Calculated properties

Task: estimate the r²SCAN+rVV10 result for LaY₄Te₆ [Cmcm].
Answer: mean atomic volume 31.1 Å^3/atom